DFT results

| Formula | Space group | System | observed | Functional | Remark | Result |
|---|---|---|---|---|---|---|
| Fe | P6/mmm | - | Fe (bcc, Im-3m): saturation moment per atom = 2.2 μB | r2SCAN-L | doubtful: it relaxed to a cell whose proportions differ from the given one's by over 8% | magnetic moment 2.65 μB per atom |
| K2CuCoH6 | P-3m1, no. 164 | - | - | HLE17 | - | electron effective mass m* 1.01 m0 |
| VSnPtS6 | Cm | sheet, 1 layer | - | HSE06+D3(BJ) | doubtful | EA 6.06 eV |
| MgZnSn3O8 | Cm | neutral O vacancy (site 1 of 6), 26-atom cell, from the pure elements | - | DFT-LDA | doubtful: it includes the strain energy of another functional's geometry | formation energy 4.19 eV |
| ordered Cu2Si0.5Ge0.5Te3 | Cm, no. 8 | - | - | DFT (r2SCAN) | - | theoretical energy band gap 0.00 eV |
| K2InGaTe4 | I-4 | - | - | hybrid DFT (HSE06) | doubtful: two programs disagree under PBEsol | unit cell dimension c 9.920 Å |
| Be3CdZn3S7 | R3m, no. 160 | neutral S vacancy (VS) (site 6 of 7), supercell size: 42 atoms | - | DFT (r2SCAN) | - | largest atomic shift in the host crystal 0.498 Å |
| (001)-oriented Ta2Nb9 surface | C2/m, no. 12 | 12.4 Å thick | - | DFT (PBEsol) | - | E_vac − EF 3.94 eV |
| PtIn5 | Fmmm | Zn substituting for In (site 2 of 3), 1 in 20 | - | DFT (PBEsol) | - | unit-cell parameter a 9.891 Å; lattice constant b 9.875 Å; unit cell dimension c 10.96 Å; average bond length at the dopant site (9 nearest neighbors) 2.949 Å; ΔV/V (per-atom volumes) -1.521 % |
| La2MnAuN | P4/mmm | - | - | SevenNet-0 (machine-learned potential) | - | bulk elastic modulus 67 GPa |
| Co5Si3 | P63/mcm, no. 193 | Co-site Cu (CuCo) (8-fold site), 1/20 substitution | - | DFT (PBEsol) | - | electronic DOS in a window of about ±0.4 eV centered on the Fermi energy 0.936 states/eV per atom; spin polarization around the Fermi energy -30.60 %; net spin magnetic moment per cell 7.769 μ_B; maximum spin magnetic moment on a single atom 0.621 μ_B |
| Mo2RhNi | I4/mmm, no. 139 | - | - | DFT-LDA | - | bulk elastic modulus 298 GPa |